Calculated properties

Calculations on RbSr3Br7 (C2/m) with r2SCAN with spin–orbit coupling yield a valence spin splitting of 0.00 meV, a valence spin splitting coefficient α of 0.00 eV Å, a conduction spin splitting of 0.00 meV and a conduction spin splitting coefficient α of 0.00 eV Å.

With r2SCAN, we obtain for Cr2BeB2 (P4/mbm) a states at the Fermi level of 0.31 per eV per atom.

With r2SCAN+rVV10, we obtain for K₂MnRbS₄ (I4̄2m, No. 121) a volume of 30.5 Å³ per atom.

Calculations on LaNi₄Rh (Cmmm, No. 65) with r2SCAN yield an elastic constant (C11) of 218 GPa, an elastic constant (C12) of 128 GPa, an elastic constant (C13) of 101 GPa, an elastic constant (C22) of 220 GPa, an elastic constant (C23) of 101 GPa and an elastic constant (C33) of 281 GPa.

With r2SCAN, we obtain for CaNb₃Se₆ (P6₃/mcm, No. 193) a plasma frequency of 1.99 eV, a rms Fermi velocity of 2.96 ×10⁵ m/s, a resistivity times mean free path of 37.1 ×10⁻¹⁶ Ω m², a lowest plasma frequency of 1.10 eV, a highest plasma frequency of 2.31 eV and a resistivity times mean free path along best axis of 27.5 ×10⁻¹⁶ Ω m².

With r2SCAN+rVV10, we obtain for F₁₈P₂SrXe₃ (C2/m, No. 12) a hole mass (at 4° from a) of 34 m_e.

Calculations on Cr5Rh6Sb (C2/m) with r2SCAN yield a nearest neighbours (Cr–Rh) of 2.63 Å, a nearest neighbours (Cr–Cr) of 2.65 Å and a nearest neighbours (Rh–Sb) of 2.70 Å.

With r2SCAN, we obtain for ScIr5Al4 (P4/mmm) a states at Fermi level with spin-orbit coupling of 0.34 per eV per atom and a cohesive energy with spin-orbit coupling of 6.06 eV/atom.

Calculations on C₁₄H₁₆N₂OS (P2₁, No. 4) with r2SCAN+rVV10 yield a mean Bader basin volume (C) of 10.3 Å³, a mean Bader basin volume (H) of 6.7 Å³, a mean Bader basin volume (O) of 11.9 Å³, a mean Bader basin volume (N) of 15.9 Å³ and a mean Bader basin volume (S) of 25.6 Å³.

Calculations on PtRh₅Se₈ (F4̄3m, No. 216) with r2SCAN yield a field gradient Vzz (Pt) of 0.00 ×10²¹ V/m².

Calculations on InO₄RbSi (P31c, No. 159) with r2SCAN yield an electrons per atom (filled shells, Rb 4p) of 6.0, a band centre from the valence band top (filled shells, Rb 4p) of -8.53 eV, an electrons per atom (filled shells, In 5s) of 0.5, a band centre from the valence band top (filled shells, In 5s) of -5.27 eV, an electrons per atom (filled shells, In 5p) of 0.8 and a band centre from the valence band top (filled shells, In 5p) of -3.12 eV.

Calculations on Cs₄S₄Ti (P4₂/nmc, No. 137) with r2SCAN+rVV10 yield a mean electron effective mass of 9.50 electron masses.

With r2SCAN, we obtain for Ge₃NbSr (P6₃/mmc, No. 194) a field gradient Vzz (Sr) of 1.08 ×10²¹ V/m², a field gradient's asymmetry (Sr) of 0.00, a quadrupole coupling size (Sr) of 7.94 MHz, a highest NQR line (Sr) of 1.32 MHz, a field gradient Vzz (Nb) of -6.31 ×10²¹ V/m² and a field gradient's asymmetry (Nb) of 0.00.

Calculations on rhombohedral pyrochlore La₃O₁₄Sb₃Zn₂ with r2SCAN yield an electrons per atom (filled shells, La 5d) of 1.1, a band centre from the valence band top (filled shells, La 5d) of -2.48 eV, an electrons per atom (filled shells, La 4f) of 0.2, a band centre from the valence band top (filled shells, La 4f) of -1.48 eV, an electrons per atom (filled shells, Zn 3d) of 9.9 and a band centre from the valence band top (filled shells, Zn 3d) of -4.32 eV.

Calculations on InSc₂Y (I4̄m2, No. 119) with r2SCAN yield an electrons per atom (filled shells, Y 4d) of 2.3, a band centre from the Fermi level (filled shells, Y 4d) of -1.23 eV, an electrons per atom (filled shells, Sc 3d) of 1.8, a band centre from the Fermi level (filled shells, Sc 3d) of -0.90 eV, an electrons per atom (filled shells, In 5s) of 1.2 and a band centre from the Fermi level (filled shells, In 5s) of -5.75 eV.

With r2SCAN, we obtain for AuCMn₂ (P6₃/mmc, No. 194) a mean Bader basin volume (Mn) of 9.5 Å³, a mean Bader basin volume (Au) of 20.1 Å³ and a mean Bader basin volume (C) of 10.0 Å³.